DFT results

Task: estimate the LAK with a full core hole on r2SCAN geometries result for an O atom (neighbours Ga at 1.86 Å (which has 4 O), Zn at 1.99 Å (4 O), In at 2.14 Å (6 O); 2.71 Å from the defect) at an O vacancy (charge 0; the missing O was bonded to 3 In and 1 Zn; nearest metals In at 1.5 Å, In at 2.0 Å, In at 2.4 Å, Zn at 2.5 Å and Zn at 3.1 Å) in non-crystalline InGaZnO4 (1 eV broadening, energy scale calibrated to ZnO's measured peak) (remark: not checked against measurements; a learned potential made the glass).
Answer: O K-edge XAS peak cross-section (1st of 2 peaks) 1.08 Mb and O K-edge XANES peak height (absolute cross section, 2nd of 2 peaks) 0.65 Mb